Simulation summary

Q: What does r2SCAN meta-GGA give for YHf2Pt2 (I4/mmm)?
A: The total DOS at the Fermi energy calculated with SOC is 0.68 per eV per atom and the cohesive energy including spin-orbit coupling is 6.28 eV/atom.

Q: What does r2SCAN meta-GGA give for Sc5Mg4Pt4 (I4/m)?
A: The reflectivity (450 nm) is 47 %, the reflectivity (550 nm) is 54 %, the reflectivity (633 nm) is 56 % and the reflectivity (650 nm) is 57 %.

Task: estimate the r2SCAN meta-GGA result for AmClF2 (Cmcm).
Answer: CBM effective mass 26.00 mₑ

Q: What does r2SCAN+U give for CuGa2O(SeO3)3 (Pmna)?
A: The copper electric field gradient (Vzz) is 21.0 ×10²¹ V/m², the Cu quadrupolar asymmetry parameter ηQ is 0.26, the magnitude of CQ(Cu) is 112 MHz and the maximum copper nuclear quadrupole resonance (NQR) frequency is 56.6 MHz.

Q: What does r2SCAN meta-GGA give for CaYSe2 (P4/mmm)?
A: The C11 is 121 GPa, the C12 is 65.0 GPa, the C13 is 19.7 GPa, the C33 is 164 GPa, the C44 is 31.3 GPa and the C66 is 72.9 GPa.

Q: What does r2SCAN meta-GGA give for Pd2Pt3Cu3 (C2/m)?
A: The C_abs/V of a small sphere in water (400–700 nm) is 15 μm²/μm³ and the C_abs/V of a small sphere in water (700–1350 nm) is 3.2 μm²/μm³.

Q: What does r2SCAN meta-GGA give for ScHf2Si2 (P4/mbm)?
A: The magnitude of CQ(Hf) is 777 MHz, the maximum hafnium nuclear quadrupole resonance (NQR) frequency is 165 MHz, the silicon electric field gradient (Vzz) is 2.14 ×10²¹ V/m² and the Si quadrupolar asymmetry parameter ηQ is 0.12.

Task: estimate the r2SCAN meta-GGA result for LuAuSi (P-6m2).
Answer: mean Bader atomic volume of lutetium 14.2 Å³, mean Bader atomic volume of gold 24.9 Å³ and mean Bader atomic volume of silicon 17.9 Å³

Q: What does r2SCAN+rVV10 give for ordered NaBa0.5Ca0.5Cl3 (R3)?
A: The per-atom electron population of the occupied Ba(5p) states is 6.0, the barycentre of the filled part of the Ba 5p band referenced to the valence band edge Ev is -10.27 eV, the per-atom electron population of the occupied Cl(3p) states is 5.8 and the barycentre of the filled part of the Cl 3p band referenced to the valence band edge Ev is -0.83 eV.

Q: What does r2SCAN+rVV10 give for NiVSe4 (Cm)?
A: The per-atom electron population of the occupied Ni(3d) states is 8.6, the barycentre of the filled part of the Ni 3d band referenced to the Fermi energy is -2.82 eV, the per-atom electron population of the occupied V(3d) states is 3.7, the barycentre of the filled part of the V 3d band referenced to the Fermi energy is -2.16 eV, the per-atom electron population of the occupied Se(4p) states is 4.4 and the barycentre of the filled part of the Se 4p band referenced to the Fermi energy is -3.22 eV.

Task: estimate the r2SCAN meta-GGA result for Ba4PtAg2 (C2/m).
Answer: C11 40.2 GPa, C12 17.5 GPa, C13 15.1 GPa, C22 39.2 GPa, C23 15.4 GPa and C33 21.1 GPa

Q: What does r2SCAN meta-GGA give for ordered Na0.5Li0.5PuS2 (Cmcm)?
A: The E_above_hull is 56 meV atom⁻¹, the atomisation energy per atom is 4.50 eV/atom, the mass density is 5.65 g/cc and the E_form (SOC) is -1.857 eV/atom.

Task: estimate the r2SCAN meta-GGA result for SrPt2AlSi (I-4m2).
Answer: distance between the nearest platinum and aluminum atoms 2.47 Å, distance between the nearest platinum and silicon atoms 2.47 Å and distance between the nearest strontium and platinum atoms 3.31 Å

Q: What does r2SCAN meta-GGA give for half-Heusler ScNiBi (F-43m)?
A: The modulus of elasticity in shear is 61.1 GPa, the Young's modulus is 152 GPa, the Poisson's coefficient ν is 0.24, the mass density is 8.67 g/cc, the incompressibility K is 99.4 GPa and the A^U is 0.03.

Task: estimate the r2SCAN meta-GGA result for Rh2Pt8Zn (C2/m).
Answer: average Bader charge of Rh 0.24 e, average Bader charge of Pt -0.16 e and average Bader charge of Zn 0.80 e

Task: estimate the r2SCAN meta-GGA result for CaSc2Au4In (R-3m).
Answer: reflectivity (450 nm) 51 %, reflectivity (550 nm) 53 %, reflectivity (633 nm) 58 % and reflectivity (650 nm) 58 %

Q: What does r2SCAN+rVV10 give for C8H4ClN2OTl (P2_1/c)?
A: The me* along a is 3.7 mₑ and the conduction-band effective mass along b is 10 mₑ.

Q: What does r2SCAN meta-GGA give for K2Na2Eu4Ta2O13 (C2/c)?
A: The abs(m_spin) on Eu (SOC) is 5.96 μ_B and the total spin magnetization with SOC is 23.91 μB per formula unit.

Task: estimate the r2SCAN meta-GGA result for Mg2Pt3Ga5 (Cmc2_1).
Answer: formation energy from the elements -0.61 eV/atom

Task: estimate the r2SCAN meta-GGA result for TiCoIrGa (F-43m).
Answer: magnetic moment per atom 0.00 Bohr magnetons per atom

Q: What does HSE06 hybrid DFT give for RbCu2PuBr6 (R-3)?
A: The calculated minimum direct band gap is 2.89 eV.

Task: estimate the r2SCAN meta-GGA result for Ca2FeIr4Si3 (P-4m2).
Answer: d ln M/d ln V 0.69 and incompressibility K 164 GPa

Q: What does r2SCAN meta-GGA give for SbO2 (Pnna)?
A: The me* (DOS) is 1.4 mₑ, the NC (300 K) is 4e+19 cm⁻³, the energy separation between the two lowest conduction bands is 0.00 eV, the effective mass of a hole (m*h) is 3.8 mₑ, the effective hole mass for density of states calculations is 6.1 mₑ and the effective density of states for holes at room temperature is 3.8e+20 cm⁻³.

Q: What does r2SCAN meta-GGA give for LaC (C2/m)?
A: The minimum C–C interatomic distance is 1.39 Å and the distance between the nearest lanthanum and carbon atoms is 2.58 Å.

Q: What does r2SCAN meta-GGA give for Sc6Mg2O (Fm-3m)?
A: The C11 is 100 GPa, the C12 is 47.9 GPa and the C44 is 61.8 GPa.

Task: estimate the r2SCAN meta-GGA result for Sc6Ga2Sn (Immm).
Answer: mean Bader atomic volume of scandium 16.2 Å³, mean Bader atomic volume of gallium 29.9 Å³ and mean Bader atomic volume of tin 42.4 Å³

Task: estimate the r2SCAN meta-GGA result for MoCoP2 (P63/mmc).
Answer: average Bader charge of Mo 0.86 e, average Bader charge of Co 0.20 e and average Bader charge of P -0.53 e

Q: What does r2SCAN meta-GGA give for BaPdAu (P-6m2)?
A: The distance between the nearest palladium and gold atoms is 2.69 Å and the distance between the nearest barium and palladium atoms is 3.46 Å.

Q: What does r2SCAN meta-GGA give for La2ZnIn (Fm-3m)?
A: The magnetic moment per atom is 0.17 Bohr magnetons per atom.

Task: estimate the r2SCAN+SOC result for Tl4SrU3O12 (Im-3m).
Answer: valence-band ΔSO 0.099 eV, spin splitting of the valence band 0.00 meV, spin-splitting coefficient αVB 0.00 eV Å, CB spin splitting 0.00 meV and coefficient α of the linear-in-k spin splitting in the conduction band 0.00 eV Å

Task: estimate the r2SCAN meta-GGA result for SrFe4Al8 (I4/mmm).
Answer: strontium site moment -0.04 μ_B and iron site moment 2.24 μ_B

Q: What does r2SCAN meta-GGA give for MgZr2Ga2 (P4/mbm)?
A: The worst-axis resistivity scaling figure of merit ρ0 × λ is 42.5 ×10⁻¹⁶ Ω m².